Calculated properties

Within DFT (r2SCAN), recoil-free γ-ray resonance absorption by antimony-121 in Sb$_6$O$_7$(SO$_4$)$_2$ (#37) is found to have a site-averaged isomer shift δ$_{IS}$ (rel. to InSb) of -6.32 mm/s.
MgScInTe3 (Cmcm) was studied in r²SCAN+rVV10, where its average Bader charge of Mg equals 1.59 e, its average Bader charge of Sc equals 1.69 e, its average Bader charge of In equals 0.58 e and its average Bader charge of Te equals -1.29 e.
Ca$_2$CuN$_2$ (#139) was studied in DFT (r2SCAN), where its average volume per atom equals 15 Å^3/atom.
lead monoxide (#63) was studied in r²SCAN+rVV10 (remark: elastically unstable), where its C44 equals 17.1 GPa, its C55 equals 49.8 GPa and its C66 equals -7.5 GPa.
Pd$_3$Ag$_8$ (#12) was studied in DFT (r2SCAN), where its Pd 4d contribution to N(E$_F$) in states per eV per Pd atom equals 0.22 and its Ag 4d contribution to N(E$_F$) in states per eV per Ag atom equals 0.038.
La$_8$Co$_2$N (#12) was studied in DFT (r2SCAN), where its C11 equals 34.7 GPa, its C12 equals 14.7 GPa, its C13 equals 21.3 GPa, its C22 equals 71.3 GPa, its C23 equals 15.4 GPa and its C33 equals 34.1 GPa.
Within DFT (r2SCAN), ZnIn$_3$ (#166) is found to have a main component V$_{zz}$ of the EFG tensor at Zn of -4.09 ×10²¹ V/m², a zinc electric field gradient (EFG) asymmetry parameter of 0.00, an abs(C$_Q$) for Zn of 12.1 MHz and a highest Zn NQR frequency of 3.62 MHz.
Within DFT (r2SCAN), HoAu$_2$ (#139) is found to have an ε$_2$ at 3 eV excluding the intraband (Drude) term of 12 and an ε$_2$ at 5 eV excluding the intraband (Drude) term of 8.4.
Hf$_3$InB (#221) was studied in DFT (r2SCAN), where its DOS(E$_F$) equals 0.46 per eV per atom.
SrV$_2$(P$_2$O$_7$)$_2$ (#2) was studied in hybrid DFT (HSE06), where its theoretical electronic band gap equals 3.2 eV.
Within DFT (r2SCAN), CaAg2Al5 (Immm) is found to have a worst-axis resistivity scaling figure of merit ρ$_0$ × λ of 20.0 ×10⁻¹⁶ Ω m².
Within DFT (r2SCAN), TaWMo (#42) is found to have a main component V$_{zz}$ of the EFG tensor at Ta of 7.07 ×10²¹ V/m², a tantalum electric field gradient (EFG) asymmetry parameter of 0.44, an abs(C$_Q$) for Ta of 542 MHz, a highest Ta NQR frequency of 114 MHz, a main component V$_{zz}$ of the EFG tensor at W of -4.12 ×10²¹ V/m² and a tungsten electric field gradient (EFG) asymmetry parameter of 0.09.
Within r²SCAN+rVV10, SrSnS$_2$ (#8) is found to have a density of 4.29 g cm⁻³.
UTi$_3$S$_8$ (#12) was studied in r²SCAN+rVV10, where its Fermi-level density of states g(E$_F$) in the presence of SOC equals 0.54 per eV per atom.
AgInZrSe$_3$ (#11) was studied in r²SCAN+rVV10, where its bulk modulus B$_0$ equals 38 GPa.
ytterbium(II) chloride (#61) was studied in DFT (r2SCAN), where its main component V$_{zz}$ of the EFG tensor at Yb equals 3.37 ×10²¹ V/m² and its ytterbium electric field gradient (EFG) asymmetry parameter equals 0.52.
HSeF (#1) was studied in r²SCAN+rVV10, where its reflectivity at 450 nm equals 29 %, its reflectivity at 550 nm equals 35 %, its reflectivity at 633 nm equals 38 % and its reflectivity at 650 nm equals 37 %.
Within DFT (r2SCAN), K2PtC2 (P-3m1) is found to have a theoretical electronic band gap of 1.1 eV.
CeTl$_2$Sn (#123) was studied in DFT (r2SCAN), where its first-neighbor distance r(Ce–Sn) equals 3.35 Å and its minimum Tl–Tl interatomic distance equals 3.35 Å.
Within DFT (r2SCAN), FePd$_3$As$_2$ (#12) is found to have a maximum local spin magnetic moment μ$_{spin}$ within a sphere of 2.16 μ_B.
Within r²SCAN+rVV10, In$_3$SbTe$_6$ (#11) is found to have an average QTAIM atomic volume of In of 21.8 Å3, an average QTAIM atomic volume of Sb of 27.7 Å3 and an average QTAIM atomic volume of Te of 38.8 Å3.
SrAu$_9$Al$_3$ (#12) was studied in DFT (r2SCAN), where its DOS(E$_F$) equals 0.30 per eV per atom.
Ti$_3$Pd$_4$Al$_2$ (#12) was studied in DFT (r2SCAN), where its C44 equals 46.5 GPa, its C55 equals 37.9 GPa, its C66 equals 75.8 GPa, its C15 equals 40.1 GPa, its C25 equals -26.4 GPa and its C35 equals -15.4 GPa.
Within DFT (r2SCAN), La$_3$Rh$_2$In$_3$ (#12) is found to have a CIE 1976 lightness of 78, a CIE a* of 0.00, a CIELAB b* (+ yellow, − blue) of 8 and a CIELAB chroma of 8.
Within r²SCAN+U, NiPtIrO$_6$ (#163) is found to have an occupation n_2p per O atom of 4.8 and a barycentre of the filled part of the O 2p band referenced to the Fermi energy of -4.08 eV.
InAsO$_4$·H$_2$O (#2) was studied in DFT (r2SCAN), where its C24 equals 4.1 GPa, its C25 equals -1.7 GPa, its C26 equals 5.9 GPa, its C34 equals -9.7 GPa, its C35 equals -2.4 GPa and its C36 equals -5.1 GPa.
Within DFT (r2SCAN), AgGe$_2$O$_2$(AsO$_4$) (#15) is found to have a first-order pressure coefficient of the electronic gap of 38.4 meV/GPa, a theoretical volume deformation potential of the band gap a$_V$ of -2.20 eV, a theoretical change in the smallest direct energy gap per unit volumetric strain of -0.16 eV and a bulk modulus (K) of 57.3 GPa.
Within DFT (r2SCAN), FrAg(NO3)2 (C2/m) is found to have a formation energy from the elements of -0.7 eV atom⁻¹.
Within r²SCAN+rVV10, C$_{11}$H$_9$ClN$_2$ (#2) is found to have an energy above the hull (EAH) of 247 meV/atom, a cohesive energy of 5.10 eV atom⁻¹ and a density of 1.51 g cm⁻³.
Within r²SCAN + spin-orbit coupling, CsN3O4 (Pca21) is found to have a valence-band spin-splitting energy of 0.00 meV and a CB spin splitting of 0.00 meV.
La$_2$Pt$_6$SiSb (#59) was studied in DFT (r2SCAN), where its average volume per atom equals 21 Å^3/atom.
trigonal AuBr2Ca6N3 (P-3m1) was studied in r²SCAN shifted to the HSE06 gap, where its ordinary index n$_o$ at 589 nm (E ⊥ c) equals 3.07 and its real part of the refractive index for E ∥ c at 589 nm equals 2.73.